DFT results

BaSr3In4P4 (space group I4mm, No. 107)
functional: DFT (r2SCAN)
calculated E_gap: 0.00 eV

ScPtPdCd (space group I-4m2, No. 119)
functional: vdW-DF-cx
remark: doubtful: it includes the strain energy of another functional's geometry
formation energy from the elements: -0.88 eV per atom